First-principles data

AM05 gives CO2 in P6222 (at 6 GPa) an electron effective mass m* of 1.14 m_0.
PBEsol gives HgCd2MgTe4 in Pm (uniaxially strained by -0.75% along [010]) an electron effective mass m* of 0.06 m_0.
PBEsol predicts that Zn2HgCdS4 in P3m1 has an electron effective mass m* of 0.11 m_0.
PBEsol gives PbMgSb4O12 in P-31m an electron effective mass m* of 0.36 m_0.
PBEsol predicts that Lu2MgO4 in I4/mmm (with the lattice vectors of MgSc2O4) has an electron effective mass m* of 0.36 m_0.
PBEsol gives ZnWO4 in P2/c (+1% biaxial strain in the (001) plane) an electron effective mass m* of 1.19 m_0.
revTPSS gives Sn2CaBaO6 in P4/mmm (with the lattice vectors of BaPbSn2O6) an electron effective mass m* of 0.18 m_0.
r2SCAN gives HfGeO4 in I-4m2 an electron effective mass m* of 0.52 m_0.
PBEsol predicts that NbScSr2O6 in P4/mmm (remark: doubtful) has an electron effective mass m* of 0.42 m_0.
r2SCAN gives CsKH6SnO6 in R3 an electron effective mass m* of 0.43 m_0.
rev-vdW-DF2 predicts that SbAlO3 in P4mm (on the lattice of SbFeO3) has an electron effective mass m* of 0.34 m_0.
GFN1-xTB (tight binding) gives 14H-SiC an electron effective mass m* of 0.62 m_0. Experimentally, SiC (α, P63mc) has an electron mass of 0.6 m_e (averaged effective mass).
PBE gives rock-salt GaN in Fm-3m an electron effective mass m* of 0.22 m_0. Experimentally, GaN (wurtzite, P63mc) has an electron mass of 0.2 m_e (at band edge).
r2SCAN+rVV10 gives ZrHf3O8 in Amm2 (uniaxially strained by +0.8% along [100]) an electron effective mass m* of 0.90 m_0.
TPSS gives SnSiO4 in Imm2 an electron effective mass m* of 0.74 m_0.
PBEsol predicts that Zr3Hf2O10 in I4/mmm (under biaxial strain of +3.6% in the (001) plane, other dimensions fixed) has an electron effective mass m* of 0.83 m_0.